With LAK on r2SCAN geometries, we obtain for a Ga atom (bonded to 4 O at 1.82 to 1.88 Å) (the higher in coupling of 2 such) in amorphous In-Ga-Zn oxide (In:Ga:Zn = 1:2:1) (defect-free, quenched sample 8) (remark: such values missed their lab check; a learned potential made the glass) a quadrupole coupling C_Q of ⁷¹Ga of 20.5 MHz.
With LDA on r2SCAN+rVV10 geometries, we obtain for an isolated slab with 6 metal-atom layers built from bulk antipolar Pbca HfO2 in the (100) orientation (Miller indices refer to a 10.0 × 5.2 × 5.0 Å cell, 1 O per 26 Å² cell on each surface replaced by 2 Cl each) (remark: not checked against measurements; the bare film is only metastable) an energy change from the bare film (per O replaced by 2 Cl, taking up HCl and giving off H2O, negative if favorable) of -1.711 eV.
With r2SCAN on r2SCAN+rVV10 geometries, we obtain for a C atom (in C12H33HfN4, which has no bond to the surface; bonded to 3 H and N; C-N 1.46 Å) of reacted Hf(NEtMe)4 (turned into C12H33HfN4 (with H from the slab, with no bond to the surface)) on (0001) surface of ruthenium with every fcc hollow occupied by one hydrogen atom (0.63 nm⁻² coverage) (remark: other products may be lower; the hole is probably overscreened in this small cell) a Bader charge of C (with the core hole, counting its charge) of -0.76 e and an adsorbate's gain of Bader electrons with the core hole (which overstates the charge transfer) of 0.26.
With r2SCAN+rVV10, we obtain for HNEt2 adsorbed on Si(111), with one H on each top Si atom (adsorbed without dissociation, 0.87/nm²) (remark: not checked against measurements) an adsorption energy (negative if bound) of -0.32 eV.
With PBE0-D3(BJ)//ωB97X-D3(BJ), we obtain for the gas-phase dissociative electron attachment e⁻ + MnCp(CO)2(NH3) → Mn(CO)2(NH3)⁻ + Cp (remark: not checked against measurements; the double hybrid and the other functionals disagree; a ground state's spin is unsure) a thermochemical threshold energy at 0 K of 3.12 eV.
With r2SCAN+rVV10//rev-vdW-DF2, we obtain for the reaction Al(C2H5)2(EtCp)* → Al(C2H5)(EtCp)* + C2H5* on Al-terminated Ni2Al3(10-11) (remark: the same calculation in rev-vdW-DF2 missed its lab check; an adsorbate's ring lies on the surface, and has nearly left its metal) an activation barrier from the adsorbed reactant of 0.83 eV.
With DD-r2SCAN, we obtain for Ni on Ti's site in rutile TiO2 in P42/mnm (net spin 1 μB at charge -1 and 2 μB at charge -2) (remark: depends on the cell's size; the host also self-traps holes; such values missed their lab check) a vertical photoionization energy (hole release from charge -1) of 2.00 eV.
With DD-PBE0 on HSE06 geometries, we obtain for Sr on Zr's site next to a vacancy of O in monoclinic ZrO2 in P21/c (charge -1, spin 1/2, on the O site with 3 Zr at a mean 2.09 Å, about C1 symmetry, nucleus: Zr with 6 O at 2.07 to 2.18 Å, with the most spin) (remark: hardly checked against measurements for such a metal; much of the isotropic part may be the PAW potential's error; the isotropic part is numerically unsure by about 3 MHz; the orbital term is left out, and may be large; the isotropic part lacks core polarization) an isotropic ⁹¹Zr hyperfine coupling a of -113 MHz.
With rev-vdW-DF2, we obtain for the reaction HCl* → Cl* + H* on Ru/Si-terminated CsCl-type RuSi(110) precovered with 6.2 P per nm² (0.97 nm² cell) (remark: this method missed its lab check on clean surfaces' barriers; the surface itself rearranges) a reverse activation barrier from the separately adsorbed products of 0.76 eV.
With HSE06 ΔSCF on r2SCAN+rVV10 geometries, we obtain for a surface Sn atom (bonded to 5 O, and to F of the adsorbate; 1.4 Å below the adsorbate-free surface's top heavy atom) beside reacted MoF6 (split into F5Mo (on O and Sn) and F (on Sn)) on SnO2(110) (rutile, clean surface) (0.78 nm⁻² coverage) (remark: its lab check passed, but had no case like this; its calibration, in a metal, may not carry over; other products may be lower) a core-level Sn 3d5/2 binding energy (from the vacuum level of the adsorbate-free surface, calibrated to one measured line) of 493.30 eV.
Calculations on In on Al's site near the interface of Al2O3 on As-terminated In0.5Ga0.5As(001) (depth 1.3 Å into a-Al2O3 above interface 1, the upper In0.5Ga0.5As(001) face with As termination, bonded to 4 O) with HSE06 (remark: one site in one model; shallow levels aren't counted) yield a stable charge across the gap of In0.5Ga0.5As of 0.00 e.
With HSE06, we obtain for a complex of a Ca-for-Al substitution and an Al vacancy (CaAl–VAl) in aluminum nitride (AlN) (N↑ − N↓ equivalent to 0 μB at q = 0 and 1 μB at q = -1) (remark: a lower electronic state was found; from an extrapolated curve; such barriers missed their lab check, and real ones can be far lower) a classical capture barrier from the configuration-coordinate curves (electron capture at charge 0) of 1.66 eV.
With r2SCAN+rVV10, we obtain for a vacuum-separated Hf0.5Zr0.5O2 (010) slab containing 3 cation planes and constructed from the non-centrosymmetric orthorhombic structure (space group Pca2_1) (adsorbate-free, polar along c, Hf and Zr ordered in alternate layers) (remark: not checked against measurements; it may have no barrier to the lower form; only metastable) a surface stress along the cell's 5.06 Å edge (positive if tensile) of -0.84 N/m, a surface stress perpendicular to the cell's 5.06 Å edge (positive if tensile) of -0.72 N/m and a magnitude of the shear surface stress along the cell's 5.06 Å edge of 0.36 N/m.
Calculations on ZnEt2 adsorbed on bare rutile GeO2(110) (adsorbed without dissociation, 0.93/nm²) with HSE06-D3//r2SCAN+rVV10 (remark: not checked against measurements; depends on the slab's thickness; at best metastable, as a reacted form is lower in r2SCAN+rVV10) yield an adsorption energy (negative if bound) of -1.13 eV.
With PBE0-D3(BJ)/SMD//B3LYP-D4, we obtain for the aqueous-phase oxidation of Ga(OH)2(H2O)-AsH2 (a model cluster for GaAs) with Br2 at the Ga-As bond (3 additional explicit waters, etchant concentration 1 mol L⁻¹, via a stepwise oxidation mechanism, not the lowest route located) (remark: this method missed its lab check; rough, as a constrained structure stands in for a saddle; the metal has fewer neighbors than in many solids, so may react far more easily than its film; the metal may hold too few waters; ωB97M-V's barriers on metals are below measured ones) a Gibbs energy barrier at 25 °C (largest rise from the reactants or any minimum reached first) of 20.6 kJ/mol.
Calculations on Ge on Hf's site near the interface of monoclinic HfO2(001) on amorphous SiO2 (0.5 Å into monoclinic HfO2 from interface 2, site bonded to 7 O) with r2SCAN (remark: one site in one model; includes a wider rearrangement of the stack; involves a charge at which the stack's own anions bond to each other; the same calculation in HSE06 missed its lab check) yield an effective correlation energy U (charge +1) of -0.71 eV.
Calculations on the surface reaction NHN_ads → NH_ads + N_ads on single-crystal Ir(100) with rev-vdW-DF2 yield a N-N distance in the transition state (breaking bond) of 1.95 Å, a magnitude of the transition state's imaginary frequency (rigid slab) of 459 cm-1, a net Bader charge on the adsorbate in the transition state of -0.94 e and a zero-point correction to the forward barrier of -0.07 eV.
With HISS + transition-state theory with r2SCAN prefactors, we obtain for interstitial H in amorphous In-W oxide (In:W = 14:1) (156-atom sample no. 2) (remark: a learned potential made the glass; the activation energy is too high, to judge by measurements on In-Ga-Zn oxides) a log10 of the defect's diffusivity in cm²/s (charge +1, at 100 °C) of -15.8, a log10 of the defect's diffusivity in cm²/s (charge +1, at 200 °C) of -12.7, a log10 of the defect's diffusivity in cm²/s (charge +1, at 300 °C) of -10.6 and a log10 of the defect's diffusivity in cm²/s (charge +1, at 400 °C) of -9.2.
Calculations on gaseous WBr4 (name: tungsten tetrabromide) with binary-encounter-Bethe (BEB) theory on G0W0 levels//ωB97X-D3(BJ) (remark: not checked against measurements) yield a total electron-impact ionization cross section at 10 eV of 0.368 Å², a total electron-impact ionization cross section at 12 eV of 1.26 Å², a total electron-impact ionization cross section at 15 eV of 5.16 Å², a total electron-impact ionization cross section at 20 eV of 11.0 Å², a total electron-impact ionization cross section at 30 eV of 17.7 Å² and a total electron-impact ionization cross section at 50 eV of 22.0 Å².
With r2SCAN+rVV10, we obtain for the reaction O-InMe2* + MeOH → O-InMe(OMe)* + CH4 (co-reactant's ligand exchange; following O-H* + InMe3 → O-InMe2* + CH4; the grafted In is bonded to one O and one OH of the surface) on α-cristobalite SiO2(101) with 4.9 single silanols per nm² (1.63 nm² cell) (remark: this method missed its lab check on barriers) an activation barrier (from the adsorbed state) of 1.12 eV, a transition-state energy (relative to the separated reactants) of 0.18 eV and a reverse barrier (from the adsorbed products) of 1.30 eV.
Calculations on a Ga atom (bonded to 5 O; 3.97 Å from the defect) at an O vacancy with one H 3.2 Å away (charge -1; as H on metal; the missing O was bonded to 3 Ga; the metals nearest to the vacant site are Ga at 1.6 Å, In at 1.8 Å, Ga at 2.1 Å, Ga at 3.1 Å and Ga at 3.4 Å) in amorphous In-Ga-O with In:Ga = 1:5 with HSE06 on r2SCAN geometries (remark: such values missed their lab check; a learned potential made the glass; metals trap two of the electrons, and in HSE06 such forms are almost never as stable as charge +1) yield a quadrupole coupling C_Q of ⁷¹Ga of 18.5 MHz.
With optB88-vdW//rev-vdW-DF2, we obtain for WO(C2H5)F3* → WOF3* + C2H5* on W(110) (remark: this method puts whole depositions too far uphill) a reaction energy (each species adsorbed separately) of -0.90 eV.
Calculations on Zr on La's site in hexagonal La2O3 in P-3m1 (charge 0, spin 1/2, about Cs symmetry, nucleus: Zr with 5 O at 2.06 to 2.17 Å, part of the defect and with the most spin) with PBEsol on HSE06 geometries (remark: this charge is never the stable one) yield a net spin on the atom (in its Voronoi cell) of 0.252 electrons.
Calculations on Au at an interstitial site (Au_i) in tellurium-I with r2SCAN+rVV10 with HSE06 band edges + a hydrogenic model with r2SCAN's band mass (remark: an unsure finite-size correction; a lower state may be missing; spin-orbit coupling matters here, and is left out; less sure for a partly filled d or f shell; this method missed its lab check) yield a transition level above valence band (+1/0) of 0.61 eV and a transition level below conduction band (+1/0) of 0.00 eV.